Simulation summary

- C<sub>6</sub>H<sub>12</sub>N<sub>2</sub>O<sub>8</sub>S<sub>2</sub> in P-1: HSE06 hybrid DFT calculated electronic band gap 5.47 eV
- Al1 Pd1 Pt2 Zn2 Zr3 in Amm2: r2SCAN meta-GGA calculated electronic band gap 0.00 eV
- barium zirconium oxide (Ba<sub>2</sub>ZrO<sub>4</sub>) in Pbam: HSE06 hybrid DFT calculated electronic band gap 4.46 eV
- B1 S3 Zr4 in Cmmm: r2SCAN meta-GGA calculated electronic band gap 0.00 eV
- thallium indium chloride (TlInCl<sub>2</sub>) in Amm2: HSE06 hybrid DFT calculated electronic band gap 2.05 eV
- Sr<sub>2</sub>NBr (strontium nitride bromide) in P6<sub>3</sub>/mmc: HSE06 hybrid DFT calculated electronic band gap 2.97 eV
- Cd1 O8 P2 Zn2 in P-1: HSE06 hybrid DFT calculated electronic band gap 4.75 eV
- rubidium cobalt beryllium hydride (Rb<sub>2</sub>CoBeH<sub>6</sub>) in P-3m1: HSE06 hybrid DFT calculated electronic band gap 0.00 eV